Mo deposition on the (110) face of Mo via thermal ALD half-cycles of Mo(acac)3 and (CH3)3CNH2, doses: 10 Pa for 2 s then 100 Pa for 10 s, with 5 s purges, acac: acetylacetonate by a mean-field microkinetic model on optB88-vdW//rev-vdW-DF2 (worse than guessing on published processes) (remark: this model missed its lab check; the precursor already loosens a ligand as it lands; the model has no sink for the precursor's carbon, so any that stays limits growth; no growth of Mo, with solid C favoured; that may be false, as this functional puts deposition too far uphill) -> net Mo growth per cycle at 100 °C 0.00 atoms/nm², net Mo growth per cycle at 200 °C 0.00 atoms/nm², net Mo growth per cycle at 300 °C 0.00 atoms/nm², net Mo growth per cycle at 400 °C 0.00 atoms/nm²